We ran TM on HfTi₂In intermetallic (P4/mmm) (remark: doubtful) and found that its mean Fermi velocity ⟨vF⟩ is 2.103 10⁵ m/s. When the yttrium silver germanide Y₂AgGe (Amm2) is calculated with r²SCAN, the N(E) within ~0.2 eV of EF is 0.575 states/eV per atom, the mean Fermi velocity ⟨vF⟩ is 3.006 10⁵ m/s, the orientationally averaged unscreened plasma frequency is 2.534 eV and the product of resistivity and electron mean free path, averaged over directions is 31.19 10⁻¹⁶ Ω m². We ran PET-OMat-S (machine-learned potential) on Al₅PBi₂Sb₂ (R3m) and found that its lowest Γ-point phonon frequency excluding acoustic modes (imaginary reported as negative) is 29.74 cm^-1. When the magnesium indium gallium oxide Mg₂In₃GaO₈ (R-3m) is calculated with GGA-PBEsol, the cell volume per atom is 12.2 A^3/atom.